α-cristobalite SiO2(101) with 4.9 single silanols per nm², O atom (in C9H17N2O3Zr; bonded to C and O; accepting an H bond from O; one of 2 alike) of the adsorbed product of the step O-Zr(C5H5)(NMe2)2* + O3 → O-Zr(NMe2)2(C5H5O3)* (earlier: ZrCp(NMe2)3 binds at O-H and loses NMe2 as HNMe2), coverage 0.61 per nm² by HSE06 ΔSCF on r2SCAN+rVV10 geometries (remark: not checked against measurements; the product may have lower forms; less sure, as electrons probably drifted into a level that the hole pulls down) → O 1s core-level shift with respect to O bound to another O in gaseous O3 -2.16 eV
hydroxylated hexagonal La2O3(0001), with 10.0 OH per nm², O atom (in C6H17N2OZr; bonded to H and Zr, and to La of the surface; accepting an H bond from O) of the adsorbed product of the step O-Zr(NEtMe)3* + H2O → O-Zr(NEtMe)2(OH)* + HNEtMe (earlier: Zr(NEtMe)4 binds at O-H and loses NEtMe as HNEtMe), coverage 0.83 per nm² by HSE06 ΔSCF on r2SCAN+rVV10 geometries (remark: not checked against measurements; one of several forms of this termination; the surface is metastable, as it has a lower form; the product may have lower forms; a little less sure, as it converged slowly) → O 1s BE shift from O with 2 bonded H neighbors in H2O vapor -4.87 eV
baddeleyite-type hafnia, W atom occupying a Hf lattice site next to a Lu atom occupying a Hf lattice site, charge +1, atom: O with 1 W at 1.86 Å, 1 Hf at 2.19 Å and 1 Lu at 2.35 Å, 1.9 Å from the defect by HSE06 ΔSCF on r2SCAN geometries (remark: such values missed their lab check) → O 1s core-level shift relative to the same site in the perfect crystal 0.89 eV, ΔE_B(O 1s) relative to the perfect-crystal O site average 0.63 eV